{"compound": "(110)-oriented β-cobalt pyrophosphate surface", "system": "thickness t = 10.0 Å", "method": "r2SCAN+rVV10", "conduction band minimum below the vacuum level [eV]": 4.78}